Within PET-OMAD-S (machine-learned potential), tetragonal InAlPSb (space group P4̄m2) (in the GaAlPSb lattice) is found to have an elastic constant C44 of 23.02 GPa, a Poisson's ratio (Voigt–Reuss–Hill average) of 0.394, a polycrystalline longitudinal elastic wave velocity vl of 4.883 km/s, an aggregate shear-wave velocity VS of 2.047 km/s and a Debye temperature derived from elastic moduli of 238.2 K.
rhombohedral MgY₂SiO₆ (space group R3̄) was studied in MN12-SX, where its calculated minimum direct band gap equals 7.258 eV.
tetragonal Mn₆C₂O (space group P4₂/mnm) was studied in HSE06 (remark: doubtful: it includes the strain energy of another functional's geometry), where its E_f equals 0.0 eV/atom.
Within r2SCAN, BaAl2NbO6 (space group I-42m) (at 2 GPa) is found to have an a-axis lattice constant of 5.223 Å, a c lattice constant of 7.671 Å, a density of 6.035 g/cm³, an avg. NN distance rNN of 2.011 Å, a minimum first-shell coordination distance d_min of O of 1.918 Å and a maximum distance from O to its first-shell neighbors of 2.090 Å.
monoclinic Ca₂Pd₆Ga (space group C2/m) was studied in r2SCAN, where its mean atomic volume equals 18 A^3/atom.
Within PET-OMat-S (machine-learned potential), cubic MnH₂ (space group Fm3̄m) is found to have a bulk modulus B of 95 GPa.
Within GFN1-xTB (tight binding), 8H-SiC (space group P63mc) (+3.6% shear strain between [11-20] and [1-100]) is found to have an elastic strain energy of 6.245 meV per atom and a tangential stress of 4.923 GPa.
Yb2FeH6 (space group Fm-3m) was studied in r2SCAN (remark: doubtful), where its hole effective mass (harmonic mean over directions) equals 7.422 mₑ.
monoclinic Cu₂HgSiSeS₂Te (space group Cm) was studied in TASK (remark: doubtful), where its hole effective mass (harmonic mean over directions) equals 0.885 mₑ.
Within r2SCAN, WCo7 (space group Fm-3m) is found to have a magnetic moment per atom of 1.1 μB per atom.
C40 CrSi2 (space group P6222) (-1% uniaxial strain along [0001]) was studied in r2SCAN, where its mean transverse normal strain equals 0.223 %.
CoRuNi2Si4 (space group P4mm) was studied in GFN1-xTB (tight binding), where its mean atomic volume equals 13 A^3/atom.
trigonal Sr₃RuFe₂S₉ (space group P3̄m1) was studied in SCAN+rVV10, where its electronic DOS in a window of about ±0.4 eV centered on the Fermi energy equals 0.560 states/eV per atom, its degree of spin polarisation around EF equals -37.27 % and its maximum spin magnetic moment on a single atom equals 3.058 Bohr magnetons.
Within r2SCAN, tetragonal Ca₂VO₄ (space group I4̄2d) (moments aligned ferromagnetically) is found to have a magnetic moment per atom of 0.1 μB per atom.
TaRu (space group P4/mmm) was studied in r²SCAN+SOC, where its electronic DOS in a window of about ±0.2 eV centered on the Fermi energy equals 0.922 states/eV per atom.
Within WC, SrLaGaO4 (space group I4mm) is found to have a CBM effective mass of 0.71 mₑ.